DFT results

Compound	Case	Method	Diagonal element of the isotropic on-site force-constant matrix of Cl [eV/Å²]
beta-silicon carbide	Cl_C, charge +2, 1 unpaired electron	r2SCAN	10.1